Calculated properties

## GaSb, doped with 10^20.25 cm⁻³ Zn, grown at 700 °C with anion share 1
VASP (PBEsol with hybrid band edges) results
remark: in holes, at the solubility limit
log10 doping limit (cm⁻³): 20.49

## silicon-doped AlGaN alloy (90% Al, doping level 10^17.6 cm^-3, growth conditions T = 1120 °C and Δμ(N) = −0.18 eV)
Our DFT code (r2SCAN, Freysoldt) results
remark: the most electrons that any dose of the donor gives
log10 doping limit (cm⁻³): 16.47

## GaAs, doped with 10^19.7 cm⁻³ Be, grown at 800 °C with anion share 0.5
HSE (33% exact exchange) defect energies in mass action results
remark: in holes, at the solubility limit
log10 doping limit (cm⁻³): 19.95

## SnSe doped to 10^20.1 cm⁻³ with sodium and grown at 500 °C with the anion chemical potential a fraction 1 of the way from the anion-poor to the anion-rich limit
HSE (33% exact exchange) defect energies in mass action results
remark: in holes, at the solubility limit
log10 doping limit (cm⁻³): 19.62

## as-grown Si:Ga (Ga concentration 10^20.36 cm⁻³, growth at 1200 °C)
HSE (25% exact exchange in Si, 33% in Ge) defect energies with mass action results
remark: in holes, at the solubility limit
log10 doping limit (cm⁻³): 20.06

## WS$_2$ doped to 10^20.27 cm⁻³ with niobium and grown at 900 °C with the anion chemical potential a fraction 0.4 of the way from the anion-poor to the anion-rich limit
VASP (PBEsol with hybrid band edges) results
remark: in holes, at the solubility limit
log10 doping limit (cm⁻³): 19.43

## CuGaSe$_2$ containing 10^16 Be atoms/cm³, grown at 950 °C, anion richness 0.62 (0 = anion-poor, 1 = anion-rich) and copper share 1
Our DFT code (r2SCAN) results
remark: in holes, at the solubility limit
log10 doping limit (cm⁻³): 21.05

## Si with 8% Ge, doped with 10^20.11 cm⁻³ Ga, grown at 800 °C
Our DFT code (r2SCAN) results
remark: in holes, at the solubility limit
log10 doping limit (cm⁻³): 20.03

## solid solution of 47 mol% GaAs in InAs, Be-doped at a level of 10^16.6 cm⁻³, after growth at 850 °C with anion share 1
Our DFT code (r2SCAN) results
remark: in holes, at the solubility limit
log10 doping limit (cm⁻³): 19.60

## as-grown Ge:Ga (Ga concentration 10^19.6 cm⁻³, growth at 720 °C)
VASP (PBEsol with hybrid band edges) results
remark: in holes, at the solubility limit
log10 doping limit (cm⁻³): 20.51

## Al-doped 4H-SiC (10^17 cm⁻³) grown at 1500 °C with an anion share of 1
HSE06 defect energies in mass action results
remark: in holes, at the solubility limit
log10 doping limit (cm⁻³): 18.08

## AlSb doped to 10^18.7 cm⁻³ with zinc and grown at 680 °C with the anion chemical potential a fraction 0.5 of the way from the anion-poor to the anion-rich limit
HSE (33% exact exchange) defect energies in mass action results
remark: in holes, at the solubility limit
log10 doping limit (cm⁻³): 19.80